Simulation summary

r²SCAN run on Si on Ga's site with added H near the interface of Al2SiO5 on GaN(0001), 3.5 Å inside GaN from interface 1, Al₂SiO₅/GaN on the (0001) Ga face (remark: one site in one model; not checked against measurements) finished: binding energy (positive if bound) relative to interstitial H 5.1 Å into the GaN (Fermi level at the CBM of GaN) = 0.53 eV